{"compound": "Pca2₁ Hf₀.₅Zr₀.₅O₂ with Ba on 6.25% and Ta on 12.5% of the cation sites", "system": "zero stress, single Hf₁₃Zr₁₃Ta₄Ba₂O₆₄ SQS, homogeneous polarization switching via the tetragonal phase", "method": "LDA", "remark": "the same calculation in r2SCAN+rVV10 missed its lab check; real films switch at far lower fields", "forward intrinsic coercive field (maximum-slope estimate from the switching path) [MV/cm]": 13.2, "ideal coercive field from the steepest point of the switching energy profile, backward [MV/cm]": 13.9}
{"compound": "gaseous Ru(CO)4(thf)", "system": "name: tetracarbonyl(tetrahydrofuran)ruthenium", "method": "binary-encounter-Bethe (BEB) theory on G0W0 levels//ωB97X-D3(BJ)", "remark": "not checked against measurements", "total EI cross section (8 eV) [Å²]": 0.135, "total EI cross section (10 eV) [Å²]": 0.983, "total EI cross section (12 eV) [Å²]": 2.09, "total EI cross section (15 eV) [Å²]": 4.10, "total EI cross section (20 eV) [Å²]": 10.0, "total EI cross section (30 eV) [Å²]": 19.6}
{"compound": "RuF adsorbed on Ru/Si-terminated CsCl-type RuSi(110) precovered with 14.4 Ru per nm²", "system": "0.97 nm² surface supercell", "method": "rev-vdW-DF2", "remark": "the surface itself rearranges; the program warned about an electronic state", "adsorbate net charge from Bader charge analysis [e]": -0.18, "adsorbate-induced work function change [eV]": 0.47, "upper end of the adsorbate's harmonic vibrational spectrum [1/cm]": 628}
{"compound": "Ru(acac)3 on the Si-covered Ru(101̄5) surface (Si coverage 5.9 nm⁻²)", "system": "1.69 nm² cell, acac: acetylacetonate", "method": "rev-vdW-DF2", "adsorbate net charge from Bader charge analysis [e]": -1.19, "adsorbate-induced work function change [eV]": -1.29, "upper end of the adsorbate's harmonic vibrational spectrum [1/cm]": 3100}